Calculated properties

We ran r2SCAN on monoclinic Ge<sub>2</sub>PN<sub>3</sub> in P2<sub>1</sub>, monoclinic and found that its m<sub>h</sub>* (harmonic average over directions) is 0.565 m₀.